Computed values

Crystal  Space group  System  Theory  Result
Cd3Zn3Se5Te  P3m1  -  GLLB-SC  electron effective mass 0.10 m0
Nb2 Ni1 V1  Ama2, No. 40  -1.6% [010] uniaxial strain  HSEsol+SOC  electronic DOS in a window of about ±0.2 eV centered on the Fermi energy 0.708 states/eV per atom